At the r2SCAN meta-GGA level, CuAgIn (space group Cc) (remark: doubtful: the cell and its end members may not have kept one structure) shows an energy of mixing from Ag2In and Cu2In in the C2/c structure of 15.22 meV/atom.